compound & space group & system & functional & remark & result \\
\hline
CeAsH & P63/mmc & (10-13) surface & r2SCAN+rVV10 & may be polar & surface energy 1.4 J/m2 \\
doped AlIn$_{3}$As$_{3}$P layer (d = 0.5 µm, N = 1·10¹⁵ cm⁻³) & - & - & GGA-PBEsol & - & energy above the binaries 36.5 meV per atom \\
rhombohedral yttrium orthoaluminate (YAlO$_{3}$) & R$\bar{3}$c, No. 167 & (10$\bar{1}$4)-oriented surface & r²SCAN & - & ionization potential 6.7 eV \\
rhombohedral Rb$_{2}$Rh$_{3}$Pb$_{5}$ & R$\bar{3}$m, No. 166 & - & GGA-PBE & - & formation energy -0.1 eV/atom \\
orthorhombic MnICl & Pmmn, No. 59 & - & r2SCAN+rVV10 & - & magnetic moment 0.0 μB/atom \\
rhombohedral LiTaWO$_{6}$ & R3, No. 146 & - & HSE & - & computed least direct gap 4.50 eV \\
orthorhombic YInF$_{6}$ & Amm2, No. 38 & - & r2SCAN+rVV10 & - & volume 11 Å³/atom \\
trigonal SrThRu$_{4}$ & P$\bar{3}$m1, No. 164 & - & GGA-PBE & - & density 10.51 g/cm³; cohesive energy 5.82 eV/atom; states at Fermi level 1.15 per eV per atom \\
trigonal RhTeI & P$\bar{3}$m1, No. 164 & - & vdW-DF-cx & - & volume 26 Å³/atom \\
MgGeTeO6 & P-31c & - & HSE & - & computed band gap 4.8 eV \\
Si: silicon with 2 B and 1 N added, and 2 Si removed, in charge state −1, structure 4bbbc4 & - & - & PBEsol & - & energy from the start -0.37 eV \\
hexagonal Lu$_{2}$Os$_{2}$I & P$\bar{6}$m2, No. 187 & - & r²SCAN & - & volume 26 Å³/atom \\
InSe grown at 650 °C (anion share 1) with Cd at a doping level of 10^17.7 cm⁻³ & - & - & HSE06 defect energies in mass action & in holes, at the solubility limit & log10 of the doping limit per cm³ 16.53 \\
trigonal ScSnSbO$_{6}$ & P312, No. 149 & - & r²SCAN & - & magnetic moment 0.0 μB/atom \\
Pb in Ag at 750 °C and −0.8 GPa & - & - & GGA-PBEsol & positive pressure is hydrostatic tension & exchange barrier 0.334 eV; attempt frequency 1.63 THz \\
orthorhombic OsPtSi(100) surface & Pnma, No. 62 & - & r²SCAN & - & surface energy 2.1 J/m2 \\